Calculated properties

O-deficient, Al-doped monoclinic Hf0.75Zr0.25O2 (P21/c), 12.5% of cation sites holding Al and 3.12% of O sites empty for charge neutrality, zero stress, one Hf21Zr7Al4O62 special quasirandom structure (SQS) | HSE06 on r2SCAN+rVV10 geometries (remark: not checked against measurements) | calculated bandgap (counting any defect levels): 5.5 eV
cubic niobium mononitride (Fm-3m, cubic), fully relaxed (111)[1-10] shear deformation | RPBE (remark: in r2SCAN the structure is unstable, or nearly so, even before it's strained) | Cauchy shear stress at 11.4% shear strain: 11.8 GPa | Cauchy shear stress at 12.2% shear strain: 10.4 GPa | Cauchy shear stress at 14% shear strain: 11.1 GPa
splitting of CCCHCHCO* into co-products CHCHCC* and CO* on the (100) face of rhodium | rev-vdW-DF2 (remark: this method missed its lab check) | E_TS − E_IS, with the adsorbed reactant as initial state: 0.58 eV
reaction Ni(iPr-dad)* → Ni* + iPr-dad* on Ni/Si-terminated NiSi(010) (axes b < a < c), iPr-dad: 1,4-diisopropyl-1,4-diazabutadiene | harmonic transition-state theory on rev-vdW-DF2 (remark: this method missed its lab check on barriers) | lg(k_rev/s⁻¹) at 300 °C, site-normalised, unit coverages: 7.8
layered hexagonal (held flat) AlN with Zn on 25% of the cation sites and Ge on 25% of the cation sites, stress-free, one quasi-random Al24Zn12Ge12N48 cell | r2SCAN+rVV10 | ECN(Al): 4.2 | mean Al bond length: 1.931 Å | ECN(Zn): 4.1 | mean Zn bond length: 2.046 Å | ECN(Ge): 3.9 | mean Ge bond length: 1.896 Å
Zn2SnO4 (P4122) with Ti on 3.12% of the Zn sites (7.7×10²⁰ cm⁻³), periodic array of neutral dopants, site beside 6 O, at the undoped r2SCAN lattice, no spin-orbit coupling | TASK on r2SCAN geometries (remark: not checked against measurements) | magnetic moment per impurity atom: 1 Bohr magnetons | magnetic moment of the titanium atom: 0.92 Bohr magnetons | magnetic moment on the nearest neighbors of Ti: -0.10 Bohr magnetons
cubic tantalum monocarbide (Fm-3m, cubic), Br interstitial, Br on the C site with the host atom pushed off it, p(Br2) = 1 bar, assuming no compound formation | r2SCAN meta-GGA (remark: not checked against measurements; the small cell strains the interstitial, raising its energy) | log10 of the equilibrium concentration of dissolved Br in atoms per host atom at 100 °C: -145.9 | log10 of the equilibrium concentration of dissolved Br in atoms per host atom at 400 °C: -82.8 | log10 of the equilibrium concentration of dissolved Br in atoms per host atom at 800 °C: -53.5
hydrogenated amorphous silicon, with 10% H (modelled as H12Si108), reaction Si-Si + HBr → Si-Br + H-Si of one molecule with one Si-Si bond, at one 2.35 Å bond picked as typical, with the attacked Si bonded to 4 Si, and the leaving Si to 4 Si at angles of 98°, 100° and 102° to the bond | r2SCAN+rVV10 (remark: this method missed its lab check on reaction energies; a learned potential made the glass; some cells of the glass have a lower form; the molecule splits at another bond first) | free energy change of the reaction at 25 °C with every gaseous species at 1 bar: 2.44 eV | free energy change of the reaction at 400 °C with every gaseous species at 1 bar: 3.03 eV | free energy change of the reaction at 900 °C with every gaseous species at 1 bar: 3.79 eV
out-diffusion of oxygen at the (10-10) face of ruthenium, adsorbate density 4.3 O nm⁻² (3/cell), subsurface-to-surface path of the weakest-bound atom between its lowest-energy sites, initial depth up to 2.15 Å, remaining adsorbates on the surface | BEEF-vdW + harmonic transition-state theory on rescaled rev-vdW-DF2 geometries and vibrations (remark: not checked against measurements; rough, as the saddle is mainly a motion of other atoms; the saddle leads to a state with another adatom moved; almost no barrier, so only a formal rate) | log₁₀(k/s⁻¹) at 200 °C: 13.0 | log₁₀(k/s⁻¹) at 300 °C: 13.1 | log₁₀(k/s⁻¹) at 400 °C: 13.1
zinc(II) oxide, Ir replacing Zn, charge +2, spin 1/2, about Cs symmetry, nucleus: O with 4 Zn at 1.94 to 1.98 Å, 3.93 Å from the atom with the most spin | DD-PBE0 on HSE06 geometries (remark: sensitive to the k-mesh) | ¹⁷O C_Q: 0.35 MHz | Voronoi atomic spin population ρ: 0.005 electrons
amorphous In-Ga oxide (In:Ga = 1:2), O atom (bonded to 2 In and 2 Ga; 2.73 Å from the defect) at an O vacancy (charge +2; the missing O was bonded to 2 In and 1 Ga; nearest metals In at 2.2 Å, In at 2.3 Å, Ga at 2.8 Å, Ga at 3.3 Å and Ga at 3.5 Å) | HSE06 on r2SCAN geometries (remark: such values missed their lab check; a learned potential made the glass; includes a lasting rearrangement of the glass; the sign means little, as η is near 1) | ¹⁷O quadrupole coupling C_Q (eQV_zz/h): 4.02 MHz
gaseous GeMe3(dmae), name: (2-dimethylaminoethoxy)trimethylgermane | G0W0@ωB97X-D3(BJ)//ωB97X-D3(BJ) | binding energy of occupied level 7 counted down from the HOMO, degenerate levels counted once: 13.2 eV | binding energy of occupied level 8 counted down from the HOMO, degenerate levels counted once: 13.3 eV | binding energy of occupied level 9 counted down from the HOMO, degenerate levels counted once: 13.6 eV | binding energy of occupied level 10 counted down from the HOMO, degenerate levels counted once: 13.9 eV | binding energy of occupied level 11 counted down from the HOMO, degenerate levels counted once: 14.2 eV | binding energy of occupied level 12 counted down from the HOMO, degenerate levels counted once: 14.8 eV
amorphous oxide with a metal composition of In:Ga:Zn = 5:1:6, H atom (of a hydroxyl; nearest O at 0.974 and 2.02 Å; its O has In at 2.23 Å (which has 6 O), In at 2.30 Å (6 O), In at 2.48 Å (6 O)) at interstitial H (charge +1; as a hydroxyl; nearest metals In at 2.6 Å, Zn at 2.7 Å, In at 2.8 Å, In at 2.8 Å and Ga at 2.9 Å) | LAK on r2SCAN geometries (remark: such values missed their lab check, which had only other elements; a learned potential made the glass) | ²H C_Q: 0.272 MHz | EFG asymmetry parameter η: 0.02
amorphous InGaZnO4 network, reaction Zn-O + CH3OH → Zn-OCH3 + H-O of one molecule with one Zn-O bond, one site chosen for a low-lying TS, bond length 1.97 Å, attacked Zn neighbors: 4 O, leaving O neighbors: 2 Zn + 2 In, angles to the bond: 84°, 113°, 166° | PBE0-D3(BJ) on r2SCAN+rVV10 geometries (remark: barely checked against measurements; a learned potential made the glass; other bonds change too; probably about 0.2 eV too low, to judge by coupled cluster on molecules; the search is unsure in glasses with a metal; the highest of 2 saddles; includes the molecule's move from another atom, where it may react more easily; a higher saddle may lie on the way) | activation energy relative to the molecule's lowest-energy state next to the bond: 0.02 eV
wurtzite GaN (P63mc), Cd on Ga's site next to interstitial F, charge -1, spin 1/2, about C1 symmetry, nucleus: N with 4 Ga at 1.94 to 1.96 Å, 2.78 Å from the atom with the most spin | HSE06 hybrid DFT | ¹⁴N principal hyperfine coupling constant (smallest in magnitude): 6.66 MHz | intermediate-magnitude principal value of the ¹⁴N hyperfine tensor: 6.67 MHz | ¹⁴N HFC tensor principal value of greatest magnitude: 20.4 MHz | core polarisation term of the ¹⁴N isotropic HFCC: -4.51 MHz
alpha-Ga2O3 (R-3c), N on O's site, charge +5, N relaxed off the site, like an interstitial beside a vacancy, no free-carrier scattering, 1e20 defects/cm³ | PBEsol (partly with r2SCAN force constants) + T-matrix and Boltzmann transport (remark: the same calculation in r2SCAN missed its lab check on dopants that give free carriers; the defect's scattering is probably a little low) | mean defect scattering rate of 1.5 THz phonons: 24 ns⁻¹ | mean defect scattering rate of 2 THz phonons: 94 ns⁻¹ | mean defect scattering rate of 3 THz phonons: 390 ns⁻¹ | mean defect scattering rate of 4 THz phonons: 240 ns⁻¹ | mean defect scattering rate of 6 THz phonons: 250 ns⁻¹ | mean defect scattering rate of 8 THz phonons: 270 ns⁻¹
amorphous oxide with a metal composition of In:Ga:Zn = 10:1:1, O atom (bonded to 3 In; 3.52 Å from the defect) at an O vacancy holding one H (charge -1; as H on metal; the missing O was bonded to 4 In; nearest metals In at 2.0 Å, In at 2.5 Å, In at 2.5 Å, Ga at 2.7 Å and In at 3.2 Å) | r2SCAN meta-GGA (remark: not checked against measurements; a learned potential made the glass; it may ionize in a larger cell; metals trap two of the electrons, and in HSE06 such forms are almost never as stable as charge +1; includes a lasting rearrangement of the glass; without the cell's charged background, about 0.2 eV higher per unit of positive charge; with the core hole its sign may differ) | ΔE_B(O 1s, initial state) with respect to the pristine-film O average: -0.18 eV | O 1s BE shift (initial state only, same atom, defective minus pristine): 0.00 eV
freestanding polar orthorhombic (Pmn2_1) HfO2 (011) slab with 5 cation layers, 3.4 × 5.1 × 3.8 Å indexing cell, 1 HF adsorbed per 43 Å² cell on both top and bottom faces, faces labelled by as-cut polarization | r2SCAN on r2SCAN+rVV10 geometries (remark: not checked against measurements) | bulk energy of the parent phase with respect to monoclinic P21/c bulk: 125.0 meV per cation
amorphous oxide with a metal composition of In:Ga:Zn = 1:4:1, Ga atom (bonded to 5 O; 2.85 Å from the defect) at interstitial H (charge -1; as H on metal; nearest metals Ga at 1.6 Å, Zn at 1.8 Å, Ga at 2.8 Å, Ga at 2.9 Å and In at 3.1 Å) | r2SCAN meta-GGA (remark: such values missed their lab check; a learned potential made the glass; usually not the lowest form at this charge; includes a lasting rearrangement of the glass) | nuclear quadrupole coupling constant C_Q of ⁷¹Ga: 24.2 MHz | EFG asymmetry parameter η: 0.40
monoclinic ZrO2 (P21/c), C on O's site next to F on O's site, charge 0, spin 1/2, on the O site with 4 Zr at a mean 2.21 Å and the O site with 3 Zr at a mean 2.09 Å, about C1 symmetry, nucleus: Zr with 5 O at 2.09 to 2.17 Å, 1 F at 2.22 Å and 1 C at 2.24 Å, 2.24 Å from the atom with the most spin | HSE06 hybrid DFT (remark: this charge is never the stable one) | C_Q(⁹¹Zr): -39.0 MHz | EFG asymmetry parameter η: 0.59 | Voronoi atomic spin population ρ: 0.066 electrons | site-projected net spin of s character (PAW sphere): 0.012 electrons | PAW-sphere p spin population of the atom: 0.006 electrons | integrated d spin density inside the atomic PAW sphere: 0.042 electrons
AlN(10-10), with one OH on each top Al and one H on each top N, etch step *Al + *NH2 + HCl(g) → *Al-Cl + NH3(g) (HCl turning NH2 into NH3; once the site has reacted with 1 HCl), 0.93 nm² cell | r2SCAN+rVV10 (remark: the path doesn't form the gaseous product; the surface is metastable, as it has a lower form) | Al-Cl distance at the transition state (a bond that the reaction forms): 2.56 Å | N-H distance at the transition state (a bond that the reaction forms): 1.29 Å | chlorine–hydrogen separation in the transition state for the bond that breaks: 1.55 Å | N-Al distance at the TS (shorter of the two bonds cleaved): 1.94 Å | N-Al distance at the TS (longer of the two bonds cleaved): 1.95 Å | lower bound on the wavenumber of the unstable (imaginary) mode at the TS: 744 cm-1
a free-standing (001) film of 6 cation layers cut from monoclinic (P21/c) ZrO2, 2×1 cell, bare, doped with 2 Sm for Zr and 1 O vacancy per 54 Å² cell, dopants in the outermost cation layer | r2SCAN+rVV10 (remark: not checked against measurements) | Sm solution energy with bixbyite Sm2O3 as source and monoclinic ZrO2 as sink: -0.239 eV per Sm | change in E_vac(dopant side) − E_vac(far side) due to doping: -1.37 eV
methyl-terminated OSG (SiCOH) with Me/Si ≈ 0.33 (Si30C10O55H30 cell), reaction Si-CH3 + HBr → Si-Br + CH4 of one molecule with one Si-CH3 bond, one typical bond, r = 1.83 Å, θ(Si–C–X) = 109°/111°/112°, nearest neighbors of attacked Si: 3 O and 1 C, of leaving C: 3 H and 1 Si | PBE0-D3(BJ) on r2SCAN+rVV10 geometries (remark: not checked against measurements; the glass is a bond-switching model) | energy of the molecular precursor state relative to the gas-phase molecule plus the empty glass: -0.22 eV
α-quartz SiO2 (P3221), Ga on Si's site next to S on O's site, charge 0, spin 1/2, about C1 symmetry, nucleus: O with 2 Si at 1.62 Å, 3.35 Å from the atom with the most spin | r2SCAN on HSE06 geometries (remark: in a test radical the isotropic part was over 25% off the all-electron value) | ¹⁷O A_iso: -5.79 MHz | electron–nuclear dipolar coupling constant T for ¹⁷O (A∥ = A_iso + 2T): -1.78 MHz
Co at the Σ9 (111)/(-1-15)[1-10] asymmetric tilt grain boundary in fcc Cu, Cu-site substitution, solute areal density 1.0 nm⁻² | LDA + Landauer transport (remark: the same calculation in r2SCAN missed its lab check on pure metals' clean boundaries; a lower structure may exist; the solute hardly binds there; the solute's site lies off the boundary plane; what a magnetic solute adds depends strongly on the functional; may not be converged) | spin-up channel area-specific resistance: 0.318 fΩ m² | spin-resolved specific resistance (spin down): 0.627 fΩ m²
protolytic elimination of HCl from Ti(CH3)Cl3 + N2H4 to form Ti(NH2NH)(CH3)Cl2 in the gas phase | PBE0-D3(BJ)//ωB97X-D3(BJ) (remark: the same calculation in ωB97M-V missed its lab check on transition metals' reaction enthalpies) | enthalpy change of the reaction at 298 K: 23.6 kJ mol⁻¹
amorphous oxide with a metal composition of In:Ga:Zn = 1:3:2, In atom (bonded to 5 O; 3.95 Å from the defect) at an O vacancy (charge 0; the missing O was bonded to 2 Ga and 1 Zn; nearest metals Ga at 1.5 Å, Ga at 1.5 Å, Zn at 2.0 Å, Ga at 2.9 Å and Zn at 3.5 Å) | LAK on r2SCAN geometries (remark: such values missed their lab check, which had only other elements; a learned potential made the glass) | indium-115 quadrupolar coupling C_Q: 268 MHz
an extra Br atom in amorphous WN, mean over cells, without zero-point energy | r2SCAN meta-GGA (remark: not checked against measurements; a site's energy may be too low, if the glass itself settled; a most stable site has a host atom moved to another place, and a lower one may have been missed; the glass itself settled at a site, which makes this unsure; a learned potential made the glass) | energy change per atom on dissolving from Br2 gas into the most stable site: 0.46 eV
Wulff shape of non-polar orthorhombic (Pbcn) Hf0.5Zr0.5O2, with water at a chemical potential of -1.5 eV from a free molecule's energy at 0 K, built from the faces (001), (010), (011), (100), (101), (110), (111) | r2SCAN+rVV10 (remark: not checked against measurements) | A_(110)/A_tot: 25 % | A_(111)/A_tot: 56 % | A_(010)/A_tot: 5 % | A_(100)/A_tot: 2 % | A_(001)/A_tot: 9 %
aqueous half-reaction [Ru(NH3)6(H2O)]⁴⁺ + e⁻ ⇌ [Ru(NH3)6]³⁺ + H2O | PBE0-D3(BJ)/SMD//B3LYP-D4 with no outer waters and a literature proton hydration energy (remark: the same calculation in ωB97M-V/SMD missed its lab check; the method's mean absolute error on like measurements is 0.38 V) | standard reduction potential vs. SHE: 2.60 V
reaction MoF5* + Si* → MoF4* + SiF* on Mo/Si-terminated tetragonal MoSi2(110) | rev-vdW-DF2 (remark: this method puts whole depositions too far uphill) | ΔE of reaction with adsorbates at infinite separation: -0.74 eV
gaseous MnCp(CO)(CNMe)⁺, sextet, cation of: carbonyl(cyclopentadienyl)(methyl isocyanide)manganese | r2SCAN-D4//ωB97X-D3(BJ) (remark: a ground state's spin is unsure) | electronic energy gap (quartet minus sextet): -0.51 eV